First-principles data

## bare (111) face of copper, reaction [C6H8]H* + RuO4 → [C6H8]ORuO2(OH)* at a full inhibitor layer of 1-hexyne (bound by BuCCH → C6H9* + ½ H2; 6.1 per nm²), 1.48 nm² cell, gas at 10 Pa
transition-state theory on r2SCAN+rVV10 results
remark: not checked against measurements; an unconfirmed saddle; each molecule is taken to wait as the bound ion; the adsorbed precursor is ionized, so this holds only at about one per cell; with estimated vibrations
log10 of the site-normalized net reaction rate in s⁻¹ at 250 °C, with competing channels neglected: -1.8
log10 of the site-normalized net reaction rate in s⁻¹ at 350 °C, with competing channels neglected: -1.7

## amorphous Si3N4 slab terminated by F (4.3 per nm²) and NH (4.3 per nm²), reaction Ru(PhEt)(Et-chd) → Ru(PhEt)* + Et-chd (Ru(PhEt)(Et-chd) = (1-ethyl-1,4-cyclohexadiene)(ethylbenzene)ruthenium), 1.16 nm² cell
ωB97M-V//r2SCAN+rVV10 results
remark: not checked against measurements; its edge-sharing tetrahedra may be unusually reactive; one patch of a glass that a learned potential made; the slab has a lower form
reaction energy from the separated reactants to the adsorbed products: -0.26 eV
reaction energy between isolated reactants and isolated products: 0.30 eV
desorption energy of the gaseous by-product: 0.55 eV

## a-HfO2 (F coverage: 6.7 nm⁻²), reaction F* + HfCl4 → Cl* + HfFCl3, 1.19 nm² cell
HSE06-D3(BJ)//r2SCAN+rVV10 results
remark: r2SCAN+rVV10 missed its lab check on barriers; includes a rearrangement of the surface; one patch of a glass that a learned potential made; the saddle may be that of another motion; the slab has a lower form
Ea from the adsorbed state: 0.75 eV

## wurtzite CoO(0001) with 5.7 bridging OH per nm² (a model of native cobalt oxide), reaction C3H9Si* + H2O → C3H10OSi + H* at a full inhibitor layer of (dimethylamino)trimethylsilane (bound by SiMe3(NMe2) + H* → SiC3H9* + C2H7N; 2.8 per nm²), 1.40 nm² cell, gas at 10 Pa
transition-state theory on HSE06-D3(BJ)//r2SCAN+rVV10 results
remark: r2SCAN+rVV10 missed its lab check on layers' densities and losses; a higher saddle may lie on the way; a lower path may exist; includes a rearrangement of the surface; the saddle covers only part of the step; with estimated vibrations
log10 of the site-normalized net reaction rate in s⁻¹ at 150 °C, with competing channels neglected: -11.1
log10 of the site-normalized net reaction rate in s⁻¹ at 250 °C, with competing channels neglected: -9.0
log10 of the site-normalized net reaction rate in s⁻¹ at 350 °C, with competing channels neglected: -7.5
log10 of the site-normalized net reaction rate in s⁻¹ at 450 °C, with competing channels neglected: -6.4

## amorphous WO3 with 4.1 OH per nm² (a model of tungsten's native oxide), dicarbonyl(methylcyclopentadienyl)(nitrosyl)molybdenum adsorbed, 1.46 nm² cell
transition-state theory on r2SCAN+rVV10 results
remark: not checked against measurements; one patch of a glass that a learned potential made
activation energy for molecular desorption from the Arrhenius equation at 250 °C: 0.76 eV
log10(A_des / s⁻¹) for molecular desorption at 250 °C: 18.0
base-10 logarithm of the rate constant for desorption of the intact molecule in s⁻¹ at 150 °C: 8.9
base-10 logarithm of the rate constant for desorption of the intact molecule in s⁻¹ at 250 °C: 10.6
base-10 logarithm of the rate constant for desorption of the intact molecule in s⁻¹ at 350 °C: 11.8
base-10 logarithm of the rate constant for desorption of the intact molecule in s⁻¹ at 450 °C: 12.6

## bare W(110), reaction Hf(NMe2)4 → C8H23HfN4* + H* (by C-H scission; Hf(NMe2)4 = tetrakis(dimethylamido)hafnium) at a full inhibitor layer of dichlorodimethylsilane (bound by SiMe2Cl2 → SiC2H6* + 2 Cl*; 2.0 per nm²), less one molecule per cell,, 1.48 nm² cell
r2SCAN+rVV10 results
length of the reacting C–H bond in the transition-state structure: 1.63 Å
length of the reacting H–W bond in the transition-state structure: 1.90 Å
length of the reacting C–W bond in the transition-state structure: 3.08 Å

## bare Rh(111), reaction Ru(EtCp)2 → C14H17Ru* + H* (by C-H scission; Ru(EtCp)2 = bis(ethylcyclopentadienyl)ruthenium) at a full inhibitor layer of butanethiol (bound by BuSH → C4H9S* + ½ H2; 7.0 per nm²), 0.99 nm² cell, gas at 10 Pa
transition-state theory on r2SCAN+rVV10 results
remark: not checked against measurements; a surface atom is drawn up, over an unknown barrier; from a constrained structure, not a true saddle; r2SCAN+rVV10's magnetism here may be an artefact; with estimated vibrations
lg(A/s⁻¹) for the forward reaction of the adsorbed reactant, T = 250 °C: 13.0
log10[k(250 °C)/s⁻¹] for the adsorbed precursor state reacting: -37.6

## amorphous SiO2 film surface with an areal OH density of 4.1/nm², H2O adsorbed on a full inhibitor layer of (dimethylamino)dimethyl(octyl)silane (bound by SiMe2(nOct)(NMe2) + H* → SiC10H23* + C2H7N; 2.8 per nm²), 1.45 nm² cell
r2SCAN+rVV10 results
remark: this method missed its lab check on layers' densities and losses; one patch of a glass that a learned potential made; the reference surface relaxed to a lower form; the slab has a lower form
energy of molecular adsorption, with negative values meaning bound: -0.41 eV